Crystal & Symmetry & System & Theory & Remark & Result \\
\hline
FrLiPo & P4/nmm & $\mathrm{Cu_{i}}$ (q = 0) defect, calculated in a cell of 24 atoms & optB86b-vdW & - & net spin magnetic moment per cell 0.926 Bohr magnetons; highest spin moment of any atom 0.211 Bohr magnetons \\
MgBeZn$_{2}$O$_{4}$ & I$\bar{4}$2m & $\mathrm{Vac_{Zn}}$ (q = 0) defect, calculated in a cell of 40 atoms & LAK & - & net spin magnetic moment per cell 2 Bohr magnetons; highest spin moment of any atom 0.308 Bohr magnetons \\
zinc blende ZnS & F$\bar{4}$3m & $\mathrm{Co_{Zn}}$ defect, 1 out of 27 & DFT-HSE06 & - & net spin magnetic moment per cell 3 Bohr magnetons; highest spin moment of any atom 2.520 Bohr magnetons \\
MgMnTeO$_{6}$ & P312 & $\mathrm{Vac_{O}}$ (q = 0) defect, calculated in a cell of 27 atoms & DFT-PBEsol & not the ground state & net spin magnetic moment per cell 9 Bohr magnetons; highest spin moment of any atom 2.550 Bohr magnetons \\
CsRhSe2 & P-3m1 & neutral Rh interstitial, 36-atom cell & DFT-r2SCAN & - & net spin magnetic moment per cell 1 Bohr magnetons; highest spin moment of any atom 0.473 Bohr magnetons \\
PdSe6Br2 & P-1 & Te substituting for Br, 1 in 6 & DFT (LDA) & doubtful & net spin magnetic moment per cell 0.013 Bohr magnetons; highest spin moment of any atom 0.003 Bohr magnetons \\
Rb$_{2}$NaMnF$_{6}$ & I4/mmm & $\mathrm{Co_{Mn}}$ defect, 1 out of 4 & DFT-PBEsol & doubtful: the moment doesn't fit the electron count, so bands are partly filled on this k-mesh & net spin magnetic moment per cell 15.03 Bohr magnetons; highest spin moment of any atom 3.215 Bohr magnetons \\
Ca$_{3}$CuRhO$_{6}$ & C2/c & $\mathrm{Li_{i}}$ (q = 0) defect, calculated in a cell of 44 atoms & DFT-PBEsol & doubtful & net spin magnetic moment per cell 1 Bohr magnetons \\